rev-vdW-DF2 predicts that CH3O adsorbed on Ru(0001) precovered with 1.3 cod per nm² (1.59 nm² cell, cod: 1,5-cyclooctadiene) has a shortest O-Ru distance (adsorbate O, surface Ru) of 2.15 Å, an intramolecular C–H bond length of the adsorbed species of 1.10 Å and an intramolecular C–O bond length of the adsorbed species of 1.43 Å.